[DFT (r2SCAN)] orthorhombic Ag2 F7 K3(1 1 0) surface (Ccce, #68), outermost layer F, subsurface F, K and F: electron work function = 5.86 eV
[DFT (r2SCAN)] Sr2Au3Si (Pmm2), (010) surface, ending in SrAuSi over SrAu2: electron work function = 3.40 eV
[DFT (r2SCAN)] tetragonal B4 C3 Ni4 Y3(0 0 1) surface (I4/mmm, #139), outermost layer YC, subsurface B, 2 Ni, B, YC and B: Y surface-atom displacement along the outward normal, referenced to the slab center = 0.01 Å, C surface-atom displacement along the outward normal, referenced to the slab center = 0.03 Å
[r²SCAN+rVV10] 3R-NbS2 (R3m, #160), neutral Nb monovacancy, Nb-rich: E_f (unrelaxed) = 6.90 eV, change in total magnetization = 1 μB
[DFT (r2SCAN)] tetragonal Ge1 O5 Sr3 (I4cm, #108), neutral Sr monovacancy, site 4a at 0 0 0, Sr-rich: E_f (unrelaxed) = 8.99 eV
[hybrid DFT (HSE06)] A-type La2O3, H at an interstitial site next to substitutional Hf on the La site (remark: a level of Hf_La–H_i(-1) may be missing; a level of Hf_La(0) may be missing): pair binding energy ((Hf_La-H_i)^{1-} from Hf_La^{0} + H_i^{1-}, positive = bound) = 0.23 eV
[r²SCAN+rVV10] CsLa2CuSe4 (Cmcm), (130) surface, ending in half a plane of Cu over Cs: direction-averaged surface stress (tensile positive) = 0.6 N/m
[DFT (r2SCAN)] CrB-type TaB(0 1 0) surface, outermost layer Ta, subsurface B: electron work function = 4.23 eV; vs experimental value: TaB (Cmcm): work function 2.9 eV
[hybrid DFT (HSE06)] orthorhombic Ba1 O3 Zr1(0 0 1) surface (Imma, #74), outermost layer a half-occupied layer of O, subsurface BaZrO, from the bulk band edges: CBM depth below vacuum = 2.28 eV
[DFT (r2SCAN)] Si2ON2 (Cmc21), (100) surface, ending in half a plane of O over Si: position of filled surface states above the valence band edge = 1.90 eV, unoccupied surface-state position below the conduction band edge = 1.09 eV, direction-averaged surface stress (tensile positive) = -1.8 N/m
[DFT (r2SCAN)] trigonal Cu1 Ni1 Sb2(10-10) surface (P-3m1, #164), outermost layer Sb, subsurface NiCu: direction-averaged surface stress (tensile positive) = 0.5 N/m
[DFT (r2SCAN)] tetragonal LiErO2(0 0 1) surface, outermost layer O, subsurface LiEr, from the bulk band edges (remark: 4f levels left out): CBM depth below vacuum = -0.48 eV
[r²SCAN with HSE06 band edges] NaGaO2 (Pna21), O vacancy, site 4a at 0.04 0.59 0.36 (remark: further charges may be stable): photoluminescence linewidth at room temperature for recombination of a conduction-band electron with the defect in charge state +2 = 0.67 eV
[r²SCAN+rVV10 with HSE06 band edges] CsSbPo2 (P21/c), interstitial H, in the growth that favours it most: defect formation energy E^f for a mid-gap Fermi level = 1.36 eV
[r²SCAN+rVV10] rhombohedral Cu3 Se1 Ta1 Te3(0001) surface (R3m, #160), outermost layer Ta, subsurface 3 Te and, on the other side, outermost layer 3 Cu, subsurface Se: surface energy γ̄ (mean of top and bottom surfaces) = 0.81 J m⁻², isotropic part of the mean tensile surface stress = 0.2 N/m
[hybrid DFT (HSE06)] monoclinic Hf1 S2(0 0 1) surface (P21/m, #11), outermost layer S, subsurface Hf, from the bulk band edges: VBM depth below vacuum = 7.25 eV